Computed values

Crystal, Space group, Functional, Result
BaGa₂GeS₆, "P1, No. 1", r2SCAN+rVV10, largest coupling of a longitudinal thickness vibration 3.3 %; largest longitudinal piezoelectric strain coefficient 13.8 pC/N; largest longitudinal piezoelectric stress coefficient 0.57 C/m²; largest longitudinal piezoelectric voltage coefficient 124.6 mV m/N; hydrostatic piezoelectric coefficient 3.8 pC/N; largest piezoelectric shear coefficient 26.2 pC/N
Nd₃AgSiS₇, "P6₃, No. 173", r2SCAN+rVV10, "largest coupling of a longitudinal thickness vibration 1.6 %; largest longitudinal piezoelectric strain coefficient 7.5 pC/N; largest longitudinal piezoelectric stress coefficient 0.52 C/m²; largest transverse coefficient e31,f of a clamped film 0.55 C/m²; largest longitudinal piezoelectric voltage coefficient 55.1 mV m/N; largest harvesting figure e31,f²/ε 2.3 GPa"
NaH, F-43m, r2SCAN, "largest coupling of a longitudinal thickness vibration 9.6 %; largest longitudinal piezoelectric strain coefficient 16.1 pC/N; largest longitudinal piezoelectric stress coefficient 0.44 C/m²; largest transverse coefficient e31,f of a clamped film 0.38 C/m²; largest longitudinal piezoelectric voltage coefficient 263.7 mV m/N; largest harvesting figure e31,f²/ε 2.9 GPa"
Zn₃PI₃, "Pm, No. 6", r2SCAN+rVV10, largest coupling of a longitudinal thickness vibration 2.5 %; largest longitudinal piezoelectric strain coefficient 6.9 pC/N; largest longitudinal piezoelectric stress coefficient 0.31 C/m²; largest longitudinal piezoelectric voltage coefficient 85.5 mV m/N; hydrostatic piezoelectric coefficient 4.7 pC/N; largest piezoelectric shear coefficient 8.7 pC/N
IO₂F, "Cc, No. 9", r2SCAN, largest coupling of a longitudinal thickness vibration 36.9 %; largest longitudinal piezoelectric strain coefficient 47.0 pC/N; largest longitudinal piezoelectric stress coefficient 1.36 C/m²; largest longitudinal piezoelectric voltage coefficient 396.2 mV m/N; hydrostatic piezoelectric coefficient 43.4 pC/N; largest piezoelectric shear coefficient 74.9 pC/N
RbCaIrH6, P63mc, r2SCAN, "largest coupling of a longitudinal thickness vibration 14.6 %; largest longitudinal piezoelectric strain coefficient 28.9 pC/N; largest longitudinal piezoelectric stress coefficient 0.37 C/m²; largest transverse coefficient e31,f of a clamped film 0.36 C/m²; largest longitudinal piezoelectric voltage coefficient 455.0 mV m/N; largest harvesting figure e31,f²/ε 2.0 GPa"
NaBiW₂O₈, "I-4, No. 82", r2SCAN, "largest coupling of a longitudinal thickness vibration 0.0 %; largest longitudinal piezoelectric strain coefficient 4.4 pC/N; largest longitudinal piezoelectric stress coefficient 0.09 C/m²; largest transverse coefficient e31,f of a clamped film 0.67 C/m²; largest longitudinal piezoelectric voltage coefficient 15.5 mV m/N; largest harvesting figure e31,f²/ε 1.5 GPa"
Li₂Dy₃O(BO₃)₃, "P1, No. 1", r2SCAN, "largest coupling of a longitudinal thickness vibration 3.4 %; largest longitudinal piezoelectric strain coefficient 11.6 pC/N; largest longitudinal piezoelectric stress coefficient 0.66 C/m²; largest transverse coefficient e31,f of a clamped film 0.75 C/m²; largest longitudinal piezoelectric voltage coefficient 107.0 mV m/N; largest harvesting figure e31,f²/ε 5.5 GPa"
Li₂SiO₃, "Cmc2₁, No. 36", r2SCAN, "largest coupling of a longitudinal thickness vibration 13.0 %; largest longitudinal piezoelectric strain coefficient 10.1 pC/N; largest longitudinal piezoelectric stress coefficient 1.23 C/m²; largest transverse coefficient e31,f of a clamped film 0.66 C/m²; largest longitudinal piezoelectric voltage coefficient 128.0 mV m/N; largest harvesting figure e31,f²/ε 6.8 GPa"
chalcopyrite NaPN₂, -, r2SCAN, "largest coupling of a longitudinal thickness vibration 3.3 %; largest longitudinal piezoelectric strain coefficient 5.5 pC/N; largest longitudinal piezoelectric stress coefficient 0.91 C/m²; largest transverse coefficient e31,f of a clamped film 1.61 C/m²; largest longitudinal piezoelectric voltage coefficient 60.2 mV m/N; largest harvesting figure e31,f²/ε 23.7 GPa"
Li3NbS4, P-43m, r2SCAN, "largest coupling of a longitudinal thickness vibration 0.0 %; largest longitudinal piezoelectric strain coefficient 1.5 pC/N; largest longitudinal piezoelectric stress coefficient 0.01 C/m²; largest transverse coefficient e31,f of a clamped film 0.02 C/m²; largest longitudinal piezoelectric voltage coefficient 43.2 mV m/N; largest harvesting figure e31,f²/ε 0.0 GPa"
KSbP₂S₆, "P2₁, No. 4", r2SCAN+rVV10, "largest coupling of a longitudinal thickness vibration 5.1 %; largest longitudinal piezoelectric strain coefficient 21.7 pC/N; largest longitudinal piezoelectric stress coefficient 0.84 C/m²; largest transverse coefficient e31,f of a clamped film 0.60 C/m²; largest longitudinal piezoelectric voltage coefficient 74.0 mV m/N; largest harvesting figure e31,f²/ε 1.7 GPa"
Na₂InAlS₄, "I-4, No. 82", r2SCAN+rVV10, "largest coupling of a longitudinal thickness vibration 7.7 %; largest longitudinal piezoelectric stress coefficient 0.57 C/m²; largest transverse coefficient e31,f of a clamped film 1.30 C/m²; largest harvesting figure e31,f²/ε 19.3 GPa; hydrostatic piezoelectric coefficient 0.0 pC/N; largest coupling of a shear thickness vibration 37.4 %"
Li₂SeO₄·H₂O, "P1, No. 1", r2SCAN, "largest coupling of a longitudinal thickness vibration 9.5 %; largest longitudinal piezoelectric stress coefficient 0.47 C/m²; largest transverse coefficient e31,f of a clamped film 0.43 C/m²; largest harvesting figure e31,f²/ε 4.0 GPa; hydrostatic piezoelectric coefficient 5.6 pC/N; largest coupling of a shear thickness vibration 12.4 %"